Simulation summary

compound & system & method & remark & result \\
\hline
As on Al's site near the interface of Al2O3 on cation-terminated In0.5Ga0.5As(001) & 3.2 Å into the amorphous Al2O3 from interface 1, the upper cation-terminated (001) face of In0.5Ga0.5As against Al2O3, at a site bonded to 4 O & r²SCAN & one site in one model; one charge is only metastable; the same calculation in HSE06 missed its lab check & thermodynamic charge transition level ε(+2/+1) referenced to the In0.5Ga0.5As valence band maximum 0.60 eV \\
H interstitial near where pseudomorphic In0.5Ga0.5As meets the (001) face of InP & 3.1 Å into In0.5Ga0.5As from interface 1, bonded to 1 As in charge state +1 and to 1 Ga in charge state -1 & HISS & one site in one model; one charge is only metastable; the same calculation in HSE06 missed its lab check & thermodynamic charge transition level ε(+1/0) referenced to the In0.5Ga0.5As valence band maximum 1.29 eV \\